Simulation summary

Crystal	Space group	Theory	Remark	Magnetization M [μB/atom]
CuSbS3	P21/c, #14	HSE	-	0.00
KSn(SO4)F	P-1, #2	PBE0	-	0.00
Hg3BeS4	I-42m	HSE06+D3	-	0.00
mullite-type GdMn2O5	-	r2SCAN+U	-	0.00
Ag4Cu8PtP3S16	P1	r²SCAN	the magnetic order is undecided	0.03
Rb2Pd3Se4	Fddd, #70	r²SCAN	-	0.00
Hf2Si	I4/mcm	GGA-PBEsol	-	0.00
MgPdAu4	C2/m	r²SCAN	-	0.00
AgGaTeSe	Cc	r2SCAN+rVV10	-	0.00
Ba7YbO2(O2)7	Cm	PBE0	the magnetic order is undecided	0.08
Er2CuSb4	P-4m2	r²SCAN	4f moments left out	0.00
In2HfF6	P-3m1, #164	r²SCAN	-	0.00